Within r²SCAN+rVV10, amorphous HfO₂-MgO-ZrO₂ (28 mol% MgO and 22 mol% ZrO₂, balance HfO₂) (remark: a learned potential made the glass) is found to have a harmonic lattice specific heat C_V at 100 K of 0.139 kJ/(kg K), a harmonic lattice specific heat C_V at 150 K of 0.216 kJ/(kg K), a harmonic lattice specific heat C_V at 200 K of 0.278 kJ/(kg K), a harmonic lattice specific heat C_V at 250 K of 0.323 kJ/(kg K), a harmonic lattice specific heat C_V at 300 K of 0.357 kJ/(kg K) and a harmonic lattice specific heat C_V at 400 K of 0.398 kJ/(kg K).
amorphous As₂₆Se₄₁Te₃₃ was studied in r²SCAN+rVV10 (remark: a learned potential made the glass), where its harmonic lattice specific heat C_V at 500 K equals 0.262 kJ/(kg K) and its harmonic lattice specific heat C_V at 600 K equals 0.263 kJ/(kg K).
Within r²SCAN, Nb₂₉Ni₇₁ glass (remark: a learned potential made the glass; some cells are partly ordered) is found to have a harmonic lattice specific heat C_V at 500 K of 0.354 kJ/(kg K) and a harmonic lattice specific heat C_V at 600 K of 0.357 kJ/(kg K).
Within r²SCAN+rVV10, amorphous C₀.₈H₀.₁₅B₀.₀₅ (1.950 g/cm3) (remark: a learned potential made the glass) is found to have a harmonic lattice specific heat C_V at 100 K of 0.173 kJ/(kg K), a harmonic lattice specific heat C_V at 150 K of 0.333 kJ/(kg K), a harmonic lattice specific heat C_V at 200 K of 0.509 kJ/(kg K), a harmonic lattice specific heat C_V at 250 K of 0.687 kJ/(kg K), a harmonic lattice specific heat C_V at 300 K of 0.859 kJ/(kg K) and a harmonic lattice specific heat C_V at 400 K of 1.17 kJ/(kg K).